Simulation summary

Ti3VO8 (Cm, #8), under biaxial strain of -1% in the (001) plane | DFT-PBE (remark: doubtful) | N(E) within ~0.4 eV of EF: 0.241 states/eV per atom | spin polarisation in the vicinity of the Fermi level: 91.24 %
B2NP (P3m1, #156), under an applied pressure of 4 GPa | DFT (LDA) | N(E) within ~0.4 eV of EF: 0.225 states/eV per atom
ordered Hf1.5Zr0.5NbN3 (P3m1, #156) | rSCAN | N(E) within ~0.4 eV of EF: 0.331 states/eV per atom
CdMnSe2 (R-3m, #166), +1.5% [0001] uniaxial strain, lateral dimensions fixed | DFT-PBE | N(E) within ~0.4 eV of EF: 0.151 states/eV per atom | maximum atom-resolved spin moment: 4.262 μB | energy relative to the unstrained structure: 1.566 meV/atom | axial stress under uniaxial loading (tensile positive): 1.532 GPa
PdN6H12O4 (C2/m, #12), lattice parameters set to NiN6H12O4 values | DFT (LDA) (remark: doubtful: the cells may be in different spin or electronic states, so their differences needn't come from the stated change) | N(E) within ~0.4 eV of EF: 0.243 states/eV per atom
Ti3ReS4Se4 (P-6m2, #187), lattice parameters set to Mo3ReS4Se4 values | DFT (LDA) | N(E) within ~0.4 eV of EF: 0.569 states/eV per atom | spin polarisation in the vicinity of the Fermi level: 2.72 % | maximum atom-resolved spin moment: 0.222 μB
Ca3Zn4Sb4 (Immm, #71) | revPBE | N(E) within ~0.4 eV of EF: 0.253 states/eV per atom
MnSe (F-43m), no spin | DFT-PBE (remark: doubtful) | N(E) within ~0.4 eV of EF: 1.205 states/eV per atom
Hf3TiN4 (P21/m) | DFT-r2SCAN | N(E) within ~0.4 eV of EF: 0.325 states/eV per atom
Ta6C5 (C2/m, #12) | WC | N(E) within ~0.4 eV of EF: 0.315 states/eV per atom
HfMo2N3 (C2/m, #12), uniaxial [010] strain of -1.6% | DFT-r2SCAN | N(E) within ~0.4 eV of EF: 0.345 states/eV per atom | energy relative to the unstrained structure: 3.673 meV/atom | axial stress under uniaxial loading (tensile positive): -6.668 GPa
TiNbW2Co8 (P3m1, #156), under biaxial strain of +1.5% in the (11-20) plane | DFT-PBEsol | N(E) within ~0.4 eV of EF: 1.509 states/eV per atom | spin polarisation in the vicinity of the Fermi level: -3.35 % | maximum atom-resolved spin moment: 0.413 μB | energy relative to the unstrained structure: 7.736 meV/atom | avg. in-plane stress (+ = tension): 7.095 GPa
thiospinel CuTi2S4 (Fd-3m, #227) | DFT (LDA) (remark: doubtful) | N(E) within ~0.4 eV of EF: 0.445 states/eV per atom
CdSn2O3 (P4/nmm, #129) | rev-vdW-DF2 | N(E) within ~0.4 eV of EF: 0.207 states/eV per atom
orthorhombic PdSe2 (Pbca) | rVV10 | N(E) within ~0.4 eV of EF: 0.592 states/eV per atom | polycrystalline shear modulus in the Voigt-Reuss-Hill approximation: 16.05 GPa | VRH-averaged elastic modulus E: 45.20 GPa | Poisson's ratio (Voigt–Reuss–Hill average): 0.408 | longitudinal wave velocity of the polycrystalline aggregate: 3.873 km s⁻¹ | S-wave velocity of the polycrystalline material: 1.525 km s⁻¹
MoSiC2 (P3m1), P3m1 order with 12% unlike pairs | DFT-PBE | N(E) within ~0.4 eV of EF: 0.412 states/eV per atom | total energy with respect to the P3m1 configuration with 25% unlike-atom pairs: -21.43 meV/atom